DFT results

Formula & Space group & Case & Theory & Remark & Result \\
\hline
Ti7VSi8 & No. 47 & Si-site Al (next to 4 Si, 7 Ti and 1 V), 1 in every 16 substituted & r2SCAN & - & a 4.119 angstrom; cell length b 7.250 angstrom; unit cell dimension c 7.624 angstrom; ⟨d⟩ from the doped site to its 12 NNs 2.732 angstrom; ΔV_atom/V_atom 0.410 % \\
SnSi3 & P3m1 & As substituting for Sn (site 2 of 2), 1 in 8 & r2SCAN & - & a 4.015 angstrom; unit cell dimension c 13.27 angstrom; ⟨d⟩ from the doped site to its 4 NNs 2.447 angstrom; ΔV_atom/V_atom -1.508 % \\
ZrNi4Cu & F-43m & - & LDA & - & electronic density of states near the Fermi level (within about 0.4 eV) 0.718 states/eV per atom \\
LaCuIrGe2 & No. 119 & - & r²SCAN+SOC & - & heat of formation -0.64 eV atom⁻¹ \\
NiAl2 & - & (100)-oriented slab, approximately 13 Å thick, {111} in cubic notation, with gallium replacing the outermost aluminum & PBEsol & - & mean NN distance 2.483 angstrom; vertical height h between the lowest and highest atoms 11.23 angstrom; distance from a substituted site to the nearest host atom in the film 2.660 angstrom \\
Ni2AuInSb & P3m1 & (11-20) surface, 6.3 Å film & r²SCAN+rVV10 & - & work function φ 4.66 eV \\
UNi5 & No. 216 & neutral interstitial H, 24 atoms per supercell & HSE06 & - & calculated energy separation between the highest filled and lowest empty states 0.000 eV \\
Cu6Zn5Ge & P2/m & neutral N interstitial, 24-atom cell & LDA & - & electronic density of states near the Fermi level (within about 0.4 eV) 0.253 states/eV per atom \\
MnFe2Co9 & P4/mmm & Ni substituting for Fe, 25% Ni & PBEsol & doubtful & electronic density of states near the Fermi level (within about 0.4 eV) 1.190 states/eV per atom; spin polarization near the Fermi level -35.17 %; cell spin magnetic moment 33.28 μ_B; largest on-site spin moment 2.594 μ_B \\
MgGa2Se2Te2 & No. 1 & - & TASK & - & directionally averaged hole effective mass (harmonic mean) 0.699 m0 \\
Ti2AlC & R3m & V substituting for Ti (site 1 of 2), 1 in 14 & PBEsol & - & substitutional energy 0.37 eV \\
In3Al2AsSb4 & I-4m2 & (100) surface, 8.9 Å film & r²SCAN+D3(BJ)-ATM & - & E_vac − E_CBM 3.96 eV \\
Pu2Pt & Pnma & - & PBEsol & - & electronic density of states near the Fermi level (within about 0.4 eV) 3.396 states/eV per atom; spin polarization near the Fermi level 81.03 %; Hill-averaged shear modulus G_H 12.65 GPa; modulus of elasticity (Hill average) 36.04 GPa; largest on-site spin moment 5.037 μ_B; VRH Poisson's ratio 0.425 \\
LaSc3Al8 & No. 156 & neutral La antisite on the Sc site (next to 12 Al, 3 La and 1 Sc), 36-atom cell, chemical potentials of the pure elements & LDA & doubtful: it includes the strain energy of another functional's geometry & formation enthalpy -0.14 eV \\
HgSbTeI & No. 8 & (010) slab, t_film = 8.5 Å & HISS & - & calculated E_g 1.79 eV \\
ZrRuFeSn & No. 216 & - & BEEF-vdW & doubtful: it includes the strain energy of another functional's geometry & heat of formation -0.38 eV atom⁻¹ \\
La2Te5 & No. 63 & neutral Te vacancy (site 2 of 5), 28 atoms per supercell & HSE06+D3(BJ) & - & electronic density of states near the Fermi level (within about 0.4 eV) 0.249 states/eV per atom \\
Ta2WMoS8 & No. 156 & neutral S antisite on the W site, 48-atom cell, chemical potentials of the pure elements & rev-vdW-DF2 & doubtful: it includes the strain energy of another functional's geometry & formation enthalpy 6.06 eV \\
CaAg2S2 & No. 164 & (10-11) slab, t_film = 9.5 Å & PBEsol & - & specific surface energy 0.36 J/m^2 \\
Li4TeSeO8 & No. 17 & - & HSE06 & doubtful: it includes the strain energy of another functional's geometry & energy of mixing ΔE_mix (reference states: Li2TeO4 and Li2SeO4, both in space group P4122) 7.412 meV atom⁻¹ \\
Pb8Cd2Te3SSe6 & Pm & - & r2SCAN & - & directionally averaged hole effective mass (harmonic mean) 0.224 m0 \\
TiRuRhZn & No. 99 & - & HSE06 & - & electronic density of states near the Fermi level (within about 0.4 eV) 0.353 states/eV per atom \\
Li2MnTeO6 & No. 5 & - & PBEsol & - & directionally averaged hole effective mass (harmonic mean) 3.725 m0; largest on-site spin moment 2.477 μ_B \\
Sr2Pt4Ga3Si & No. 21 & Ga-site Ge (4-fold site), 1 in every 9 substituted & PBEsol & - & substitutional energy 0.13 eV \\